First-principles data

Crystal, Symmetry, Case, Functional, Mean atomic volume [Å3/atom]
PtAg, P-6m2, +2.25% uniaxial strain along [0001], WC, 16.0